Compound & System & Theory & Shortest adsorbate-to-substrate O–Mo bond distance [Å] & O–H bond length in the adsorbate [Å] \\
\hline
OH adsorbed on the Mo(110) surface precovered with 6.2 × 10^14 Br atoms/cm² & 1.12 nm² surface supercell & rev-vdW-DF2 & 2.14 & 0.98 \\